Calculated properties

epsilon-Fe5Al8, scandium on the iron site (12-fold site), 1 in 10
functional: BEEF-vdW
density of states within about 0.4 eV of the Fermi level: 0.615 states/eV per atom
spin polarisation near the Fermi level: -39.65 %
net spin moment of the cell: 13.01 μB
largest spin moment on one atom: 1.985 μB

cobalt digermanide [Fm-3m, No. 225]
functional: GGA-PBEsol
bulk modulus: 143 GPa

TaMoSe4, antimony on the selenium site (next to 3 Ta) in a sheet, 1 in 24
functional: PET-OMat-S (machine-learned potential)
substitution energy: 2.14 eV

NiAgIn2 (010) [Imm2, No. 44], 10.8 Å film
functional: DFT-LDA
remark: doubtful: it includes the strain energy of another functional's geometry
surface energy: 1.14 J/m2

La2Sc2Sb2P (100) [I4/mmm, No. 139], 12.0 Å film
functional: r²SCAN
work function: 3.20 eV

MnSn2O2Cl2, 2D sheet
functional: HSE
electron affinity: 3.09 eV

Nb5Se4 (101) [I4/m, No. 87], 12.9 Å film
functional: GGA-PBEsol
work function: 3.81 eV

Fe [Fm-3m], (111) surface, 7.9 Å film
functional: r²SCAN
remark: doubtful
largest spin moment on one atom: 3.067 μB

IST (10-10) [P-3m1, No. 164], 7.5 Å film
functional: HSE
computed band gap: 0.63 eV

RbCaVCl6 [P312, No. 149]
functional: LAK
largest spin moment on one atom: 1.903 μB

HfPt4Se10 [P-3m1, No. 164], neutral selenium monovacancy (site 1 of 5), 45-atom cell, from the pure elements
functional: rev-vdW-DF2
remark: doubtful: it includes the strain energy of another functional's geometry
formation energy: 1.93 eV

La2Ti2SiO9 [C2/m, No. 12], bismuth on the titanium site (site 1 of 2), 1 in 4
functional: r²SCAN
remark: doubtful
computed widest gap near the Fermi level: 1.264 eV

Sr4P2ClBr [P2/m], neutral Li interstitial, 32-atom cell
functional: HSE
remark: doubtful
net spin moment of the cell: 0.000 μB
largest spin moment on one atom: 0.000 μB

lead dioxide (110) [C2/m, No. 12], 8.8 Å film
functional: DFT-LDA
electron affinity: 6.67 eV

Mg6MnO8 [Fm-3m, No. 225], neutral oxygen monovacancy (6-fold site), 30-atom cell
functional: GGA-PBEsol
net spin moment of the cell: 5.959 μB
largest spin moment on one atom: 2.447 μB

magnesium metasilicate post-perovskite [Cmcm, No. 63], carbon on the silicon site, 1 in 6
functional: AM05
computed widest gap near the Fermi level: 3.752 eV
computed gap between filled and empty levels: 3.752 eV
measured: undoped MgSiO3 (enstatite, Pbca): band gap 8.8 eV (300 K, normal-incidence specular reflectance)